Computed values

V_O near the interfaces of a HfO₂/SiO₂ bilayer on Si(001), 2.8 Å into the amorphous HfO2 from interface 3, the second interface of SiO2 with HfO2, at a site bonded to 4 Hf | DFT-r2SCAN (remark: one site in one model; shallow levels aren't counted; the defect moves or rebonds away from this site; a lower structure may be missing) | equilibrium charge state at EF = E_VBM of Si 2 e | stable charge state at the Si CBM 0.00 e
B substituting for Si near the interface between SiO₂ and Si(001), 0.6 Å into the Si from interface 1 | TASK (remark: one site in one model; shallow levels aren't counted) | equilibrium charge state at EF = E_VBM of Si 0.00 e | stable charge state at the Si CBM -1 e